First-principles data

| Compound | Case | Theory | Remark | Result |
|---|---|---|---|---|
| Mo-site Mn at the commensurate tetragonal MoSi2(110)/TiN(111) heterointerface, Ti-terminated on the TiN side | one solute per 0.71 nm² of interface, lattice-matched at 4:9 surface cells with a 0.1° twist, mismatch strain of 0.9% and 0.6% taken up by TiN | RPBE | the same calculation in r2SCAN missed its lab check; an idealized interface, with no sites tried inside the TiN; the conductor would break within itself first | solute-induced change in the work of separation per solute atom in the Rice-Wang model, solute on the MoSi2 side after fracture (negative = embrittling) -0.37 eV |
| C at the [-111] Σ13 (431) symmetric tilt grain boundary in bcc W | one solute per 1.02 nm² of boundary area | RPBE | only its sign in r2SCAN was checked against measurements | free-surface minus interface segregation energy per solute atom (Rice-Wang, negative = embrittling), with the solute at its as-cleaved surface site 0.18 eV |
| chromium at the Σ3 (111)[1-10] symmetric tilt grain boundary in fcc copper | one solute per 0.66 nm² of boundary area | RPBE | only its sign in r2SCAN was checked against measurements | Rice-Wang strengthening energy per solute atom (positive = strengthening, negative = embrittling), solute in its most stable site on either fracture surface 0.05 eV |
| Cl at the coincidence interface of Cu(111) with two sheets of 2H-MoS2 | one solute atom per 1.04 nm², matched at 19:12 surface cells, rotated by 6.6°, MoS2 strained by -0.2% and -0.2% | r2SCAN+rVV10 | the same calculation in r2SCAN missed its lab check; an idealized interface, with no sites tried inside the MoS2; includes a transfer of charge that parted faces wouldn't have | solute-induced change in the work of separation per solute atom in the Rice-Wang model, solute on the MoS2 side after fracture (negative = embrittling) 0.31 eV; ΔW_sep/A, solute on the MoS2 fracture surface 0.05 J m-2 |
| sigma-9 (114)[1-10] symmetric tilt grain boundary in bcc Mo containing Na | one solute per 0.84 nm² of boundary area | PBEsol | only its sign in r2SCAN was checked against measurements | Rice-Wang strengthening energy per solute atom (positive = strengthening, negative = embrittling), solute in its most stable site on either fracture surface -2.67 eV |
| phosphorus at the coincidence-lattice interface between the (111) face of Rh and the (0001) face of Ti | 1.00 nm² of interface per solute atom, supercell with 16:13 surface cells, rotation angle 13.9°, in-plane strains in Ti of 1.6% and 1.6% | RPBE | the same calculation in r2SCAN missed its lab check; an idealized interface, with no sites tried inside the Ti; the conductor would break within itself first | Rice-Wang embrittlement energy per solute atom, signed negative for embrittlers and positive for cohesion enhancers, solute ending up on the Rh fracture surface -0.86 eV |
| interstitial B at the coincidence interface of tetragonal WSi2(110) with N-terminated TiN(111) | one solute per 0.71 nm² of interface, lattice-matched at 4:9 surface cells with a 0.2° twist, mismatch strain of 1.2% and 0.4% taken up by TiN | RPBE | the same calculation in r2SCAN missed its lab check; an idealized interface, with no sites tried inside the TiN; the fracture surfaces are metastable | solute-induced change in the work of separation per solute atom in the Rice-Wang model, solute on the TiN side after fracture (negative = embrittling) -1.59 eV |
| Mo segregated at the Σ9 (114)[1-10] symmetric tilt grain boundary in fcc Rh | one solute per 1.23 nm² of boundary area | RPBE | only its sign in r2SCAN was checked against measurements; the fracture surfaces are metastable | Rice-Wang strengthening energy per solute atom (positive = strengthening, negative = embrittling), solute in its most stable site on either fracture surface -0.27 eV |
| Si segregated to the coincidence interface between Ir(111) and N-terminated wurtzite AlN(000-1) | one solute per 0.77 nm² of interface, lattice-matched at 4:3 surface cells with a 30° twist, mismatch strain of 1% and 1% taken up by AlN | RPBE | the same calculation in r2SCAN missed its lab check; an idealized interface, with no sites tried inside the AlN; the fracture surfaces are metastable; includes a transfer of charge that parted faces wouldn't have | solute-induced change in the work of separation per solute atom in the Rice-Wang model, solute on the AlN side after fracture (negative = embrittling) -1.89 eV |
| F solute at the Σ5(310)[001] STGB in fcc Al | one solute per 1.01 nm² of boundary area | PBEsol | only its sign in r2SCAN was checked against measurements | Rice-Wang strengthening energy per solute atom (positive = strengthening, negative = embrittling), solute in its most stable site on either fracture surface -1.41 eV |
| silicon at the coincidence-lattice interface between the (111) face of Cu and the (0001) face of Ti | 0.66 nm² of interface per solute atom, supercell with 4:3 surface cells, rotation angle 30°, in-plane strains in Ti of -0.6% and -0.6% | RPBE | the same calculation in r2SCAN missed its lab check; an idealized interface, with no sites tried inside the Ti; the conductor would break within itself first | Rice-Wang embrittlement energy per solute atom, signed negative for embrittlers and positive for cohesion enhancers, solute ending up on the Cu fracture surface 0.07 eV |
| Zr segregant at the N-terminated Rh(111)/TiN(111) coincidence interface | one solute per 1.00 nm² of interface, lattice-matched at 16:13 surface cells with a 13.9° twist, mismatch strain of -0.4% and -0.4% taken up by TiN | RPBE | the same calculation in r2SCAN missed its lab check; an idealized interface, with no sites tried inside the TiN | Rice-Wang embrittlement energy per solute atom, signed negative for embrittlers and positive for cohesion enhancers, solute ending up on the Rh fracture surface 1.26 eV |
| Ti occupying Al sites at the coincidence-lattice interface of RuAl(110) against N-terminated TiN(111) | one solute per 1.64 nm² of interface, lattice-matched at 13:21 surface cells with a 11.3° twist, mismatch strain of 1.7% and -1.2% taken up by TiN | RPBE | the same calculation in r2SCAN missed its lab check; an idealized interface, with no sites tried inside the TiN | solute-induced change in the work of separation per solute atom in the Rice-Wang model, solute on the RuAl side after fracture (negative = embrittling) 0.71 eV |
| substitutional Cu on Sc sites at the Al3Sc(111)/TaN(0001) interface (WC-type TaN, N-terminated) | one solute per 0.87 nm² of interface, lattice-matched at 1:4 surface cells with a 0° twist, mismatch strain of -1.6% and -1.6% taken up by TaN | r2SCAN | this method missed its lab check; an idealized interface, with no sites tried inside the TaN; the conductor would break within itself first; the fracture surfaces are metastable | solute-induced change in the work of separation per solute atom in the Rice-Wang model, solute on the Al3Sc side after fracture (negative = embrittling) 0.00 eV; ΔW_sep/A, solute on the Al3Sc fracture surface 0.00 J m-2 |
| Nb at the coincidence interface of Ru(0001) with bcc Ta(110) | one solute atom per 0.76 nm², matched at 6:5 surface cells, rotated by 19.5°, Ta strained by 0.2% and -1.8% | PBEsol | the same calculation in r2SCAN missed its lab check; an idealized interface, with no sites tried inside the Ta; the conductor would break within itself first | Rice-Wang embrittlement energy per solute atom, signed negative for embrittlers and positive for cohesion enhancers, solute ending up on the Ta fracture surface 1.99 eV |
| Sn substituting on the Si site at the (211) twin interface in C11b-type WSi2 | one solute per 0.85 nm² of boundary area | RPBE | not checked against measurements | Rice-Wang strengthening energy per solute atom (positive = strengthening, negative = embrittling), solute in its most stable site on either fracture surface -1.27 eV |